{"formula": "rhombohedral Ag1 Bi1 Cl6 Cu1 K1", "sg": "R3", "xc": "DFT-PBEsol", "static relative permittivity": 8.7}
{"formula": "tetragonal Mg1 S2 Se1 Zn2", "sg": "I-4m2", "xc": "DFT-PBEsol", "static relative permittivity": 8.6}
{"formula": "tetragonal O6 Sc2 Sr3", "sg": "I4/mmm", "xc": "DFT-PBEsol", "static relative permittivity": 30.2}
{"formula": "orthorhombic silica (SiO2)", "sg": "Ibam", "case": "uniaxial ε_[100] = -3.6%, ε⊥ = 0", "xc": "DFT-r2SCAN", "static relative permittivity": 4.5, "experiment": "unstrained SiO2 (phase not stated): static permittivity = 3.9"}